Calculated properties

Task: estimate the r2SCAN+rVV10 result for Ba4PBr2Cl (space group P2/m, no. 10).
Answer: formation enthalpy -1.96 eV/atom

Q: What does r²SCAN give for Hf4ZnC2Sb (space group P-6m2, no. 187)?
A: The formation enthalpy is -0.71 eV/atom.

Q: What does r2SCAN+U give for Ra2LuMoO6 (space group Immm, no. 71)?
A: The formation enthalpy is -3.02 eV/atom.

Q: What does r²SCAN give for Ti5In2Si2 (space group Cmce, no. 64)?
A: The formation enthalpy is -0.49 eV/atom.

Q: What does r2SCAN+U give for CsBaMnO4 (space group Pnma, no. 62)?
A: The formation enthalpy is -2.22 eV/atom.

Task: estimate the r²SCAN result for EuZr4(PO4)6 (space group R-3, no. 148).
Answer: formation enthalpy -3.02 eV/atom

Q: What does r²SCAN give for Ba17Ca12 (space group I-43m, no. 217)?
A: The formation enthalpy is 0.02 eV/atom.

Q: What does r2SCAN+U give for LaBi3Ni4O12 (space group P1, no. 1)?
A: The formation enthalpy is -1.50 eV/atom.

Q: What does r²SCAN give for ZrTiPd6 (space group P4/mmm, no. 123)?
A: The formation enthalpy is -0.73 eV/atom.

Q: What does r²SCAN give for SrScPt2Zn2 (space group P-3m1, no. 164)?
A: The formation enthalpy is -0.87 eV/atom.

Q: What does r2SCAN+U+rVV10 give for TlSn2VCl8 (space group P-1, no. 2)?
A: The formation enthalpy is -1.25 eV/atom.

Q: What does r²SCAN give for V3Rh5 (space group Cmmm, no. 65)?
A: The formation enthalpy is -0.41 eV/atom.

Task: estimate the r2SCAN+rVV10 result for Ag(HF2)F2 (space group Cmcm, no. 63).
Answer: formation enthalpy -1.30 eV/atom

Q: What does r²SCAN give for Ti2Nb6Ru (space group C2/m, no. 12)?
A: The formation enthalpy is -0.12 eV/atom.

Q: What does r²SCAN give for Zr3MnB7 (space group Cmcm, no. 63)?
A: The formation enthalpy is -0.88 eV/atom.

Task: estimate the r²SCAN result for Pt12Cu3Ga (space group P4/mmm, no. 123).
Answer: formation enthalpy -0.21 eV/atom